When Cu4Ti3 (I4/mmm, tetragonal) is calculated with r2SCAN, the number of electrons outside the atoms per formula unit is 0.24.
When AuZrHfN (Cmcm, orthorhombic) is calculated with r2SCAN, the Hf-site V_zz is -3.09 ×10²¹ V/m², the quadrupole asymmetry parameter for hafnium is 0.66, the unsigned quadrupole coupling constant (QCC) of Hf is 252 MHz and the highest pure quadrupole resonance frequency of hafnium is 51.4 MHz.
We ran r2SCAN on the 193Ir Mössbauer spectrum of PtIrNiTi (Pmmm, orthorhombic) and found that its quadrupole splitting (QS) at the Ir site is 2.11 mm/s, its Ir-site V_zz is 12.1 ×10²¹ V/m² and its quadrupole asymmetry parameter for iridium is 0.91.
When Mn2VO3(PO4) (Cm) is calculated with r2SCAN+U, the root-mean-square displacement of phosphorus atoms along a at 298 K is 0.078 Å, the P rms displacement from equilibrium along b, ⟨u_b²⟩^(1/2), at 298 K is 0.079 Å, the rms displacement of P along c at 298 K is 0.073 Å, the root-mean-square displacement of oxygen atoms along a at 298 K is 0.101 Å, the O rms displacement from equilibrium along b, ⟨u_b²⟩^(1/2), at 298 K is 0.105 Å and the rms displacement of O along c at 298 K is 0.100 Å.
When W on Nb's site in Nb9O21(PO4) (I-4) (site 2a at 0 0 0, in the growth that favours it most) is calculated with r2SCAN with HSE06 band edges (remark: By its imaginary polar vibration the perfect crystal would distort at 0 K, and these numbers are for the undistorted form), the formation energy in the +1 charge state with the Fermi level at the valence band maximum is -3.24 eV.
We ran r2SCAN+rVV10 on the magnesium pyrovanadate (001)/YAG(110) interface and found that its ideal work of separation is 1.52 J m-2 and its interface dipole Δ is -0.45 eV.
When PbC12N4H10Cl2 (P-1) is calculated with r2SCAN with spin–orbit coupling, the undoped electrical conductivity over relaxation time at 900 K is 3e-05 ×10¹⁸ per Ω m s.
When ordered Ta0.75Nb0.25S2 (R-3m, rhombohedral) is calculated with r2SCAN+rVV10, the T_lum (film thickness 10 nm) is 54 %.
When Ir2BaF12 (P-1, triclinic) is calculated with r2SCAN+rVV10, the Ir-site V_zz is 41.4 ×10²¹ V/m² and the quadrupole asymmetry parameter for iridium is 0.06.
We ran r2SCAN+rVV10 on Y6CSe2 (P2_1/c, monoclinic) and found that its magnetic moment per atom is 0.0 μB/atom.
We ran HSE06 with spin–orbit coupling on holes in Lu2CaO4 (Fd-3m, cubic) and found that its peak τ-scaled power factor σS²/τ at 900 K is 60 ×10¹⁰ W/(m K² s).
When PuHgBa2S5 (Cc, monoclinic) is calculated with r2SCAN+rVV10, the site-resolved magnetic moment (Pu) is 4.00 μ_B.
When a vacancy on the P sublattice in In2CaP2 (P6_3/mmc, hexagonal) is calculated with DD-RSH-CAM, the triple acceptor level (2-/3-) above E_v is 1.10 eV and the triple acceptor level (2-/3-) below E_c is 0.07 eV.
We ran r2SCAN on ZnAgIrLa2 (P2_1/m, monoclinic) and found that its Ir-site V_zz is -34.4 ×10²¹ V/m², its quadrupole asymmetry parameter for iridium is 0.55, its unsigned quadrupole coupling constant (QCC) of Ir is 678 MHz and its highest pure quadrupole resonance frequency of iridium is 356 MHz.
When Mg3SeS2 (Cc, monoclinic) is calculated with r2SCAN (remark: signs depend on the cell's orientation), the Pockels coefficient r33 is -0.16 pm/V, the Pockels coefficient r21 is -0.14 pm/V, the Pockels coefficient r62 is -0.14 pm/V, the Pockels coefficient r11 is 0.12 pm/V, the Pockels coefficient r13 is 0.10 pm/V and the Pockels coefficient r23 is 0.09 pm/V.
When electrons in ZnS (P63mc) is calculated with HSE06 with spin–orbit coupling, the peak τ-scaled power factor σS²/τ at 600 K is 4.7 ×10¹⁰ W/(m K² s) and the peak τ-scaled power factor σS²/τ at 900 K is 8.2 ×10¹⁰ W/(m K² s).
We ran r2SCAN on the 193Ir Mössbauer spectrum of Ir2Ni2W (C2/m, monoclinic) and found that its quadrupole splitting (QS) at the Ir site is -1.32 mm/s, its Ir-site V_zz is -8.24 ×10²¹ V/m² and its quadrupole asymmetry parameter for iridium is 0.48.
When holes in NbYCa2O6 (P2_1/c, monoclinic) is calculated with r2SCAN with spin–orbit coupling, the peak τ-scaled power factor σS²/τ at 600 K is 25 ×10¹⁰ W/(m K² s) and the peak τ-scaled power factor σS²/τ at 900 K is 26 ×10¹⁰ W/(m K² s).
When a random alloy of Mo0.375Hf0.625O2 (P2_1/c, monoclinic) is calculated with r2SCAN, the net spin magnetization is 0.00 μB/atom.
When vacancy-mediated Mg self-diffusion in Zn2MgTeO6 (C2/c, monoclinic) (ion charge: 2, path: the easiest that leads in all three directions) is calculated with r2SCAN on a learned potential's paths, the migration energy for three-dimensional diffusion on the ion's own sublattice alone is 3.71 eV.
When Mn3Pt4Cu (Pmmm) is calculated with r2SCAN with spin–orbit coupling, the MAE per unit volume is 0.49 MJ/m³, the E_MCA is 0.12 meV per magnetic atom, the magnetocrystalline anisotropy field μ₀H_A is 2.7 T, the magnetic hardness parameter κ is 1.70 and the upper limit of the energy product is 42 kJ/m³.
We ran r2SCAN with spin–orbit coupling on NiRh4IrGa2 (P4/mmm) and found that its MAE per unit volume is 1.95 MJ/m³ and its E_MCA is 1.3 meV per magnetic atom.
We ran r2SCAN on M-neodymium niobate and found that its hole effective mass including the polaron correction is 6.9 mₑ.
We ran r2SCAN with spin–orbit coupling on V5W4Pd (P4/mmm) and found that its MAE per unit volume is -0.65 MJ/m³ and its E_MCA is -0.29 meV per magnetic atom.